Calculated properties

isolated neutral Mn–Xe atom pair, lowest electronic state found, head-on collision, by centre-of-mass energy
functional: scalar-relativistic PBE0
remark: not checked against measurements
distance of closest approach (at 1000 eV): 0.620 Å
distance of closest approach (at 3000 eV): 0.4438 Å

intermediate species in Ga–P bond rupture through attack of OH⁻ on Ga(OH)2(H2O)-PH2 (a molecular model of GaP) in aqueous medium, 2 further explicit waters, etchant at 1 mol/L, hydrolysis; at this point: with the bond broken and no new group other than water on the metal
functional: B3LYP-D4/C-PCM
Ga-P distance (bond to the leaving group): 4.013 Å